Computed values

[HSE06+D3] SrSb4O6Br2 [I4/mmm, tetragonal], -0.75% (001) biaxial strain: out-of-plane strain ε_⊥ for the (001) orientation = 1.198 %